Computed values

| Crystal | System | Theory | Result |
|---|---|---|---|
| gaseous Rh(thd)(cod) | cod: 1,5-cyclooctadiene, thd: 2,2,6,6-tetramethyl-3,5-heptanedionato | PBE0-D3(BJ) | R(Rh-O), central atom-ligand 2.032 Å; shortest Rh–C bond distance between the central atom and a ligand 2.087 Å; longest rhodium-carbon distance from centre to ligand 2.103 Å; IAO net atomic charge on the central rhodium atom 0.67 e; QTAIM atomic charge q(Rh) at the central atom 0.70 e |
| the gas-phase silylation Rh(acac)3 + SiH4 → Rh(SiH3)(acac)2 + Hacac | Hacac: acetylacetone (enol), acac: acetylacetonate | ωB97X-D3(BJ) | distance between the Rh and O atoms of the reacting bond in the first reactant 2.00 Å; Mayer bond order of the reacting Rh-O bond in the first reactant 1.11; Hirshfeld stockholder charge of the first reactant's rhodium atom 0.56 e; length of the hydrogen–silicon bond that reacts in the second reactant 1.48 Å; Mayer's bond order for the reacting hydrogen-silicon bond in the second-listed reactant 0.96 |
| gaseous Rh(OH)2 | name: dihydroxorhodium | ωB97X-D3(BJ) | Rh–O distance (center to ligand) 1.875 Å; bond angle ∠(O–Rh–O) 178 degrees |
| transition state of the gas-phase silylation Rh(hfac)(CO)2 + Si2H6 → Rh(SiH3)(CO)2 + SiH3OC(CF3)(CHC(CF3)(O)) | singlet path, step 1 of 2; hfac: hexafluoroacetylacetonate | ωB97X-D3(BJ) | scissile Rh–O bond distance 2.06 Å; Mayer bond order (MBO) of the Rh–O bond cleaved during the reaction 0.69; distance between the two Si atoms of the breaking bond 2.44 Å; MBO(Si–Si), bond broken by the reaction 0.74; separation of the rhodium and silicon atoms between which the reaction forms a bond 2.63 Å; rhodium-silicon bond order from Mayer analysis for the bond that the reaction forms 0.40 |
| gaseous Rh(hfac)(C2H4)2 | name: bis(ethylene)(hexafluoroacetylacetonato)rhodium | ωB97X-D3(BJ) | Rh–O distance (center to ligand) 2.067 Å; Rh–C distance (center to ligand) 2.109 Å; C2H4-Rh-C2H4 angle 97 degrees; smallest C2H4-Rh-O angle 87 degrees; largest C2H4-Rh-O angle 176 degrees; bond angle ∠(O–Rh–O) 90 degrees |
| RhCl3 + N2O → RhOCl3 + N2 (O transfer, gas phase) | - | ωB97X-D3(BJ) | new Rh–O bond length in the first product 1.63 Å; first-product Mayer bond order for the newly created Rh–O bond 1.68; net atomic charge of Rh in the first product by Hirshfeld partitioning 0.65 e |
| gaseous RhOBr⁻ | quartet, anion of: bromooxorhodium | ωB97X-D3(BJ) | internuclear separation R(Rh–O) 1.738 Å; internuclear separation R(Rh–Br) 2.512 Å; angle subtended at Rh by Br and O 180 degrees |